First-principles data

r2SCAN meta-GGA predicts that Br2I2PbTl2 (#12) has a mean electron effective mass of 0.49 electron masses.
r2SCAN+rVV10 gives Cl6RbSbSr (#149) a mean electron effective mass of 1.05 electron masses.
HISS gives Cs2NaNbSe4 (#121) a mean electron effective mass of 0.76 electron masses.
HLE16 gives ordered Mg0.25Cd0.75Se0.25S0.25Te0.5 (#6) a mean electron effective mass of 0.21 electron masses.
mTASK gives Hf2Pt2TlSb (I-42d) (remark: doubtful) a mean electron effective mass of 0.70 electron masses.
r2SCAN meta-GGA gives ordered Mg0.75Zn0.25GeAs2 (#1) a mean electron effective mass of 0.10 electron masses.
r2SCAN meta-GGA gives ordered Mg0.5Hg0.5S (#166) a mean electron effective mass of 0.29 electron masses.
HSE06 hybrid DFT gives BeCsSb (#187) (remark: doubtful) a mean electron effective mass of 0.37 electron masses.